Calculated properties

Within HSE06 + one-dimensional multiphonon theory, Ni at the Hf position in zircon-type hafnium silicate (net magnetization 3 μB (q = -1), 2 μB (q = -2)) (remark: a real capture probably passes through an excited state; other routes probably dominate; such values missed their lab check badly, and real capture can be far faster) is found to have a direct multiphonon hole capture cross-section at 300 K, charge state -2 of 8.2e-20 cm², a direct multiphonon hole capture cross-section at 150 K, charge state -2 of 9.1e-20 cm², a direct multiphonon hole capture cross-section at 450 K, charge state -2 of 1e-19 cm², a nonradiative hole capture coefficient at 300 K, direct multiphonon emission, for a centre initially in charge state -2 of 5.1e-13 cm³/s and a local Arrhenius activation energy of the cross-section for capturing a hole at charge -2, near 300 K of 0.01 eV.
P on Si's site next to Sc on Si's site in 4H-SiC (P63mc) (4H polytype, charge +1, spin 1/2, on the quasi-cubic site of Si and the quasi-cubic site of Si, about C1 symmetry, nucleus: P with 4 C at 1.75 to 1.83 Å, part of the defect, 5.14 Å from the atom with the most spin) was studied in HSE, where its spin density integrated over the atom's Voronoi cell equals 0.000 electrons.
Within PBE0-D3(BJ) on r2SCAN+rVV10 geometries, the reaction Si-H + H2 → Si-H + H2 of one molecule with one Si-H bond in Si₅₂N₅₆H₁₆ model of Si-rich a-SiN:H with 13% hydrogen content (one 1.49 Å bond chosen as representative, whose attacked Si has 1 H, 1 N and 2 Si neighbours and whose leaving H has 1 Si) (remark: not checked against measurements; the glass is a bond-switching model) is found to have a relative energy ΔE of the reactant complex (free gas + empty glass = 0) of 0.28 eV.
Within r2SCAN+rVV10, the reaction O-H* + ZnEt2 → O-ZnEt* + C2H6 (first ligand exchange) on (0001) surface of α-Al₂O₃, hydroxylated with 5.1 terminal and 5.1 bridging OH per nm² (computational cell spanning 1.37 nm^2) is found to have a post-reaction bond distance R(Zn-O) of the newly formed bond of 1.97 angstrom.
the gas-phase dissociation AsMe2(OiPr) → AsMe(OiPr) + CH3 was studied in CCSD(T)//ωB97X-D3(BJ) (remark: not checked against measurements), where its bond strength (BDE, 0 K) equals 2.69 eV.
Within HSE, a defect pair of Be at the B position and C at the N position in h-boron nitride (P6₃/mmc, no. 194) (at the measured lattice, charge +1, spin 1/2, about Cs symmetry, nucleus: N with 3 B at 1.44 to 1.45 Å, 2.48 Å from the atom with the most spin, mean of 2 alike) is found to have a site-projected net spin of p character (PAW sphere) of 0.019 electrons.
Within r²SCAN, F at the Σ9 (114)[11̄0] symmetric tilt boundary in face-centred cubic Ir (taking the place of iridium atoms, 3.19 solute atoms per square nanometre) (remark: a lower structure may exist) is found to have a shortest F-Ir contact of 2.10 angstrom, a shortest fluorine-fluorine distance of 2.72 angstrom, a net Bader charge of the F solute atom of -0.62 e and an additional expansion perpendicular to the boundary plane vs. the clean boundary of 0.01 angstrom.
A defect pair of Lu at the Hf position and Ta at the Hf position in monoclinic hafnium oxide (charge -1, spin 1/2, about C1 symmetry, nucleus: O with 3 Hf at 2.11 to 2.27 Å and 1 Ta at 2.20 Å, 2.2 Å from the atom with the most spin) was studied in HSE, where its ¹⁷O A_iso equals 0.47 MHz, its anisotropic part b of the ¹⁷O hyperfine interaction (A∥ = a_iso + 2b) equals -3.96 MHz, its spin density integrated over the atom's Voronoi cell equals 0.040 electrons and its site-projected net spin of p character (PAW sphere) equals 0.008 electrons.
AlN (P63mc) with O on 6.25% of the N sites (3.0×10²¹ cm⁻³) (periodic array of neutral dopants, at the undoped r2SCAN lattice, no spin-orbit coupling) was studied in r²SCAN (remark: not checked against measurements), where its electron Fermi energy (E_F − E_c) from the unperturbed host band structure at the same carrier concentration equals 1.004 eV and its electronic density of states at E_F from the undoped band structure, rigidly filled with the same number of conduction electrons equals 1.4e+22 per eV per cm³.
V substituting for Ta in amorphous Ta₅₀N₃₂O₁₈ (mean value over the sites sampled) was studied in RPBE on r2SCAN geometries (remark: not checked against measurements; a learned potential made the glass; sites were chosen for an easy hop of the host's atom), where its binding energy with an adjacent tantalum vacancy, positive when binding is favorable equals -0.26 eV and its activation energy of the vacancy hop relative to that of Ta itself (difference in barriers minus vacancy binding) equals -0.01 eV.
Within RPBE, LiF (lithium fluoride) (Fm3̄m, no. 225) (stretched along [100], otherwise unconstrained) (remark: the same calculation in r2SCAN missed its lab check; in r2SCAN an instability sets in before the peak) is found to have a theoretical tensile strength, taken at the first true-stress peak of 3.38 GPa.
Within B3LYP-D4/C-PCM with no outer waters, aqueous [Mg(C6H4O2)(OH)(H2O)2]⁻ (trigonal bipyramidal, singlet, ligand bound by 2 phenolic O; ligand, in any protonation state: catecholate) is found to have a shortest bond length from Mg to the ligand's phenolic O of 2.000 Å, a longest bond length from Mg to the ligand's phenolic O of 2.030 Å, a Mg–OH distance of 1.949 angstrom, a shortest magnesium–water bond length of 2.095 angstrom and a longest Mg–O(aqua) distance of 2.143 angstrom.
a single Au adatom at an A step (with a square microfacet) of Pd(111) was studied in transition-state theory on RPBE with PBEsol's prefactor (remark: the same calculation in r2SCAN+rVV10 missed its lab check on barriers; the slab's magnetism may be an artefact), where its hopping rate per path for step descent at 25 °C equals 2.4e+07 s⁻¹, its hopping rate per path for step descent at 100 °C equals 2.1e+08 s⁻¹, its hopping rate per path for step descent at 250 °C equals 2.6e+09 s⁻¹ and its hopping rate per path for step descent at 400 °C equals 1e+10 s⁻¹.
Within PBEsol ΔSCF on r2SCAN+rVV10 geometries, a surface O atom (bonded to 2 Zr, and to Hf of the adsorbate; 0.2 Å below the adsorbate-free surface's top heavy atom; O-Zr 2.14 to 2.17 Å, O-adsorbate Hf 2.00 Å) beside the adsorbed product of the step O-H* + O-Hf(C5H5)(NMe2)2* → (O)2Hf(C5H5)(NMe2)* + HNMe2 (earlier: HfCp(NMe2)3 binds at O-H and loses NMe2 as HNMe2) on OH-terminated m-ZrO₂(001) (7.5 bridging OH nm⁻²) (surface coverage 0.93 nm⁻²) (remark: its lab check passed, but had no case like this; the product may have lower forms) is found to have a binding energy E_b of the oxygen 1s level with respect to the vacuum level of the surface without adsorbates (calibrated to one measured line) of 535.68 eV and an E_B(O 1s) − E_B(substrate O 1s) of 0.55 eV.
Within RPBE//rev-vdW-DF2, surface decomposition of AlH₂Cl* to AlH₂* + Cl* on the Al termination of Ni₂Al₃(101̄1) (remark: this method puts whole depositions too far uphill) is found to have a surface reaction energy ΔE, each adsorbate in its own cell of -0.10 eV.
Within harmonic transition-state theory on optB88-vdW//rev-vdW-DF2, the reaction Al(CH3)3* → Al(CH3)2* + CH3* on Mo(321) precovered with 5.4 Al per nm² (1.11 nm² cell) (remark: the same calculation in rev-vdW-DF2 missed its lab check on clean surfaces' barriers; the barrier may be too low, as DFT didn't follow the whole path; may be too fast, as any rise to the separated fragments isn't counted) is found to have a log10 of the fraction of gas-phase collisions with the surface that lead to reaction at 300 °C of 0.0.